Formula  System  Functional  Remark  Doping energy per Dy atom, bixbyite Dy₂O₃ source and m-ZrO₂ sink [eV per Dy]  Doping-induced change in the vacuum level difference (dopant-side surface minus opposite surface) [eV]
freestanding (101)-oriented tetragonal ZrO₂ (P42/nmc) thin film with a thickness of 6 cation layers  indexed on a 3.6 × 3.6 × 5.2 Å cell, bare, doped with 2 Dy for Zr and 1 O vacancy per 45 Å² cell, dopants in the second cation layer  r2SCAN on r2SCAN+rVV10 geometries  not checked against measurements  -0.584  -1.02